Computed values

Task: estimate the optB88-vdW result for monoclinic NbTe2 (space group C2/m) (remark: doubtful: it includes the strain energy of another functional's geometry).
Answer: formation energy -0.45 eV per atom

Task: estimate the hybrid DFT (HSE06) result for CdAl2SiO6 (space group R3).
Answer: computed band gap 5.37 eV